* O interstitial solute at the 77° (9 -5 -4 -3)/(-3 8 -5 -7) asymmetric GB in hcp-Ru, position 10 in the MLIP stability order of 116 sites (most stable = 1), coverage of 1.09 solute atoms per nm²: LAK + Landauer transport (remark: the same calculation in r2SCAN missed its lab check on pure metals' clean boundaries) impurity-induced excess boundary resistance (resistance × area) 0.027 fΩ m², specific resistance 0.740 fΩ m², mean electron reflection probability for incidence from the (9 -5 -4 -3) grain 52.3 %, mean electron reflection probability for incidence from the (-3 8 -5 -7) grain 55.9 %, area-normalized Landauer conductance 0.7315 ×10¹⁵ S/m²
* Ti-doped Σ3 (111)[1-10] coherent twin grain boundary of fcc Cu, substitutional at Cu site, 6.02 solute atoms/nm²: LAK + Landauer transport (remark: the same calculation in r2SCAN missed its lab check on pure metals' clean boundaries; the solute hardly binds there; the solute's site lies off the boundary plane; may not be converged) impurity-induced excess boundary resistance (resistance × area) 0.833 fΩ m², specific resistance 0.859 fΩ m², mean electron reflectance 48.9 %, area-normalized Landauer conductance 0.5701 ×10¹⁵ S/m²